DFT results

tetragonal NaAlSe2 (I4/mcm, #140) by r²SCAN -> magnetization M 0.00 Bohr magnetons per atom
AlHf3N2 (P63/mmc), spin-orbit: if heavy by the Boltzmann equation for a metal (on r²SCAN's electron-phonon coupling, with PBEsol's spin-orbit correction) -> ρph(300 K) from r2SCAN with any SOC correction 54.31 micro-ohm cm, minimum eigenvalue of the electron-phonon resistivity tensor ρe-ph at room temperature 49.01 micro-ohm cm, ratio of the largest to the smallest principal resistivity 1.41, electron mean free path λ at room temperature (r2SCAN, with any SOC correction) 5.2 nm, Drude relaxation time at room temperature (r2SCAN, with any spin-orbit correction) 11.9 fs, electrical resistivity of a square nanowire 8 nm wide at room temperature (r2SCAN, with any SOC correction) 67.3 micro-ohm cm
tetragonal AgZn2InTe4 (I-4, #82) by HSE06+D3 -> magnetization M 0.00 Bohr magnetons per atom
orthorhombic Ca2PrRh (Cmcm, #63) by r²SCAN -> E_form -0.36 eV/atom
orthorhombic magnesium metaborate (Pbcn, #60) by r²SCAN -> ion-clamped dielectric constant (r²SCAN) 2.66
chalcopyrite-type NaPN2 by r²SCANh -> static εr 9.1
rhombohedral CaVO2 (R-3m, #166), temperature: 300, mass of: Ca, mass: 50.9 by Boltzmann equation in r²SCAN+U, with Ca's mass set to 50.9 -> mean phonon Γ/ω at room temperature (r2SCAN+U BTE, atomic mass of one species altered) 0.80 %, fraction of κL due to wave-like tunneling at room temperature from the r2SCAN+U Boltzmann transport equation with one element's atomic mass altered 0.41 %, four-phonon scattering fraction for heat-carrying phonons at room temperature (BTE, r2SCAN+U, one element's mass changed) 4.8 %, mean free path Λ50 at which the normalised cumulative κ_lat reaches 0.5 (r²SCAN+U BTE, one element's mass modified, T = 300 K) 51.7 nm
rhombohedral LaCuO3 by isotropic Eliashberg theory in r²SCAN -> isotropic Eliashberg Tc (r2SCAN) 0.5 K